Calculated properties

Calculations on the reaction Si-H* + Ti(OMe)4 → Si-Ti(OMe)3* + MeOH (ligand exchange on a hydrogen-ended surface) on Si(100)-(2×1), with one H on each dimer atom (1.18 nm² cell) with HSE06-D3(BJ)//r²SCAN+rVV10 (remark: its k-points omit Γ, so the gap may be too wide) yield a calculated thin-slab band gap including surface states before the reaction of 2.12 eV, an E_HOMO (slab, vs. vacuum, before reaction) of -5.50 eV, an E_LUMO of the slab vs. vacuum (before the step) of -3.38 eV, a calculated thin-slab Eg at the TS including surface states of 2.11 eV, a calculated thin-slab band gap including surface states after the reaction and removal of any gaseous product of 2.13 eV and a highest occupied orbital energy E_HOMO of the reacted slab (vacuum level at zero, any gaseous product desorbed) of -4.82 eV.
With HSE06-D3(BJ)//r²SCAN+rVV10, we obtain for the etch step (*N)2(*NH)Si(OH) + H2O(g) + H2O(g) → (*N)(*NH)Si(OH)2 + *NH + H2O(g) (H2O breaking the Si-N back bond (to *N), with a second H2O as the proton's relay) on β-Si3N4(0001) with 6.0 NH2 and 6.0 NH per nm² (1.50 nm² cell) a calculated band gap of the thin slab before the reaction step, including surface states of 4.39 eV, a HOMO level of the slab before the etch step (E_vac = 0) of -5.08 eV, an energy of the lowest unoccupied state of the initial slab, referenced to vacuum of -0.69 eV, a calculated thin-slab band gap including surface states after the reaction step and removal of any gaseous product of 4.12 eV, a highest occupied orbital energy ε_HOMO of the slab relative to E_vac (post-step, any volatile product removed) of -4.86 eV and a position of the slab's lowest empty electronic level after the step and loss of any gaseous product (vacuum level set to zero) of -0.74 eV.
With HSE06-D3(BJ)//r²SCAN+rVV10, we obtain for the etch step (*O)3Si(OCH3) + HF(g) → (*O)2SiF(OCH3) + *OH (HF breaking the Si-O back bond) on (101)-oriented α-cristobalite SiO2 with 4.9 single surface silanol groups per square nanometer (1.63 nm² surface cell) (remark: the product has a lower form) a calculated E_gap (thin slab, incl. surface states, products adsorbed) of 7.65 eV.
With HSE06-D3(BJ)//r²SCAN+rVV10, we obtain for the etch step Br2(g) → Br (held as an anion, near the surface but with no covalent bond to it) + Br (on a further Ge and a further Ge), with the surface's Ge-Ge parted (the first reaction of Br2 near the Ge-Ge back bond of (*Ge)2GeBr2; once the site has reacted with 1 HBr) on Ge(100)-(2×1):H with one H per dimer atom (1.28 nm² surface cell) (remark: its k-points omit Γ, so the gap may be too wide) a calculated band gap of the thin slab before the reaction step, including surface states of 1.85 eV, a HOMO level of the slab before the etch step (E_vac = 0) of -5.42 eV, an energy of the lowest unoccupied state of the initial slab, referenced to vacuum of -3.57 eV, a calculated Eg of the thin slab at the TS, surface states included of 1.47 eV and a calculated E_gap (thin slab, incl. surface states, products adsorbed) of 1.70 eV.